DFT results

Crystal	Space group	Functional	ω_p [eV]	Root-mean-square Fermi velocity [×10⁵ m/s]	Electrical resistivity times electron MFP [×10⁻¹⁶ Ω m²]	Minimum plasma frequency [eV]	Highest plasma frequency ω_p in any direction [eV]	ρ_0λ along the best axis [×10⁻¹⁶ Ω m²]
hexagonal Sr2Mg6Ge3	P-62m	DFT-r2SCAN	2.36	4.23	39.5	1.71	3.29	21.3
monoclinic Ag3Zn2Ga2	C2/m	DFT-r2SCAN	7.76	11.5	9.84	6.99	8.21	8.83
orthorhombic TiIr3Ga2	Cmmm	DFT-r2SCAN	3.21	4.11	22.9	0.99	4.02	15.0
tetragonal Sr2Au4In3Ga	P-4m2	DFT-r2SCAN	4.98	7.37	15.0	3.29	5.64	11.6
monoclinic LaYPd	P21/c	DFT-r2SCAN	1.85	2.01	31.7	1.60	2.19	23.5
Y2FeIr2	Immm	DFT-r2SCAN	2.94	3.27	20.8	2.47	3.46	15.0
monoclinic TaFe2B2	P21/m	DFT-r2SCAN	2.76	2.50	18.0	2.31	3.24	13.7
Y2HfN3	Immm	DFT-r2SCAN	5.17	8.89	16.6	4.89	5.48	15.1